DFT results

Within a learned potential (on structures that it relaxed and DFT didn't), Sc2MoO6 [#150] (ion: O, by: vacancy, directions: 1) is found to have a ML-potential V_O hopping barrier E_mig for the easiest percolating pathway of 1.34 eV.